NiAuTe in P4/nmm, #129 by hybrid DFT (HSE06) -> compression modulus 105 GPa